Computed values

rev-vdW-DF2 run on GaAs (gallium monoarsenide), -1% isotropic strain within the (001) plane finished: ΔE vs. the undeformed cell = 1.639 meV per atom, direction-averaged in-plane stress σ_ip (positive for tension) = -1.122 GPa